DFT results

We ran PBE+D3(BJ) on ordered Bi2S0.5Se0.5Te2 [C2/m, no. 12] (under 8 GPa pressure) and found that its distance from sulfur to the furthest atom in its first coordination sphere is 2.901 Å and its volume change is -12.60 %.

We ran PET-OMAD-S (machine-learned potential) on rutile-type magnesium fluoride (+1.6% uniaxial deformation along [110], cell otherwise fixed) and found that its strain energy is 1.733 meV/atom and its axial stress under uniaxial loading (tensile positive) is 3.063 GPa.

When D019 Ti3Ga [P63/mmc] (+1.5% uniaxial strain along [11-20]) is calculated with PBEsol (remark: without LO-TO splitting), the top zone-centre optical mode is 283 1/cm.

We ran vdW-DF-cx on RuBi2FeO6 [C2/m] and found that its enthalpy of formation is -1.1 eV atom⁻¹.